First-principles data

As measured, AsI3 (hexagonal, R-3) has a density of 4.73 g/cm³ (298 K). AsI3 (P-31m) was studied in PBE+D3(BJ), where its D_calc equals 5.165 g/cm³, its average nearest-neighbor distance ⟨d_NN⟩ equals 2.866 Å, its unit-cell parameter a equals 7.059 Å, its lattice parameter c equals 6.789 Å and its mean bond length between the As site and its 6 nearest neighbours equals 2.866 Å.